Simulation summary

Er-Au compound ErAu2 (space group I4/mmm) by DFT-r2SCAN => σ_abs/V for a small spherical nanoparticle in water at λ = 400–700 nm 18 μm²/μm³, σ_abs/V for a small spherical nanoparticle in water at λ = 700–1350 nm 6.8 μm²/μm³
calcium yttrium silicide (CaY2Si2) (space group P4/mbm) by DFT-r2SCAN => σ_abs/V for a small spherical nanoparticle in water at λ = 400–700 nm 14 μm²/μm³, σ_abs/V for a small spherical nanoparticle in water at λ = 700–1350 nm 4.2 μm²/μm³
niobium palladium germanide (NbPdGe) (space group Pnma) by DFT-r2SCAN => σ_abs/V for a small spherical nanoparticle in water at λ = 400–700 nm 13 μm²/μm³, σ_abs/V for a small spherical nanoparticle in water at λ = 700–1350 nm 4.4 μm²/μm³
molybdenum phosphide (Mo5P4) (space group I4/m) by DFT-r2SCAN => σ_abs/V for a small spherical nanoparticle in water at λ = 400–700 nm 9.4 μm²/μm³, σ_abs/V for a small spherical nanoparticle in water at λ = 700–1350 nm 4.1 μm²/μm³
Sr-Ir-Sn compound Sr2Ir2Sn (space group C2/c) by DFT-r2SCAN => σ_abs/V for a small spherical nanoparticle in water at λ = 400–700 nm 14 μm²/μm³, σ_abs/V for a small spherical nanoparticle in water at λ = 700–1350 nm 5.3 μm²/μm³
Sc-Ag-Ga compound Sc2AgGa3 (space group P3m1) by DFT-r2SCAN => σ_abs/V for a small spherical nanoparticle in water at λ = 400–700 nm 12 μm²/μm³, σ_abs/V for a small spherical nanoparticle in water at λ = 700–1350 nm 3.4 μm²/μm³
Sc-Mg-Cu compound Sc4Mg3Cu (space group P4/mmm) by DFT-r2SCAN => σ_abs/V for a small spherical nanoparticle in water at λ = 400–700 nm 27 μm²/μm³, σ_abs/V for a small spherical nanoparticle in water at λ = 700–1350 nm 6.3 μm²/μm³
Ba-Pt-Zn compound BaPtZn2 (space group R3m) by DFT-r2SCAN => σ_abs/V for a small spherical nanoparticle in water at λ = 400–700 nm 29 μm²/μm³, σ_abs/V for a small spherical nanoparticle in water at λ = 700–1350 nm 7.2 μm²/μm³